Calculated properties

r2SCAN+rVV10 run on I₈In₂Pb (space group C2/m) finished: mean electron effective mass = 0.54 electron masses
r2SCAN+rVV10 run on Ba₂GaS₅Sb (space group Pnma) finished: bulk over shear modulus = 1.72, longitudinal sound speed = 3.74 km/s, transverse sound speed = 2.14 km/s, mean sound speed = 2.38 km/s, Debye temperature = 237 K, minimum lattice thermal conductivity = 0.50 W/(m K)